Calculated properties

Q: What does DD-PBE0 give for amorphous In-Ga-O (In:Ga = 3:1) containing one interstitial O2 molecule (at a site beside a void where it rests at charge 0 as a triplet O2 molecule, with O bonded to no metal, and O bonded to no metal) (remark: a learned potential made the glass; not checked against measurements, and a related check on crystals missed; one site in one model)?
A: The effective correlation energy U is -0.26 eV.

Q: What does rev-vdW-DF2//r²SCAN+rVV10 give for the reaction Hf(NMe2)3* + F* + HNMe2(g) → Hf(NMe2)4* + HF(g) at a top Hf atom (originally bonded to 5 F and 1 O) on F-covered amorphous HfO2 (6.7 F atoms/nm²) (1.19 nm² cell) (remark: not checked against measurements; a state may be metastable; one patch of a glass that a learned potential made; the surface is metastable, as it has a lower form)?
A: The reaction energy of the ligand's uptake is 2.11 eV.

Task: estimate the DD-PBE0 on HSE06 geometries result for a substitutional palladium impurity (PdSi) in c-Si (charge -1, spin 1/2, about C1 symmetry, nucleus: Si with 3 Si at 2.34 to 2.38 Å and 1 Pd at 2.36 Å, 2.36 Å from the atom with the most spin) (remark: not the lowest state that a search found; the ground state is unsure; rough, as it's sensitive to the k-mesh; the isotropic part lacks core polarization).
Answer: isotropic ²⁹Si hyperfine coupling a -108 MHz and axial ²⁹Si hyperfine coupling b (A∥ = a + 2b) -15.7 MHz

Task: estimate the ωB97X-D3(BJ) result for the gas-phase reaction of RhCl(PF3)2 with CH3OH giving the oxidative-addition product RhH(CH3O)Cl(PF3)2.
Answer: Hirshfeld charge on the Rh in the first reactant 0.13 e, O-H distance (reacting bond in the second reactant) 0.96 Å, O-H Mayer bond order (reacting bond in the second reactant) 0.98 and Hirshfeld charge on the O in the second reactant -0.26 e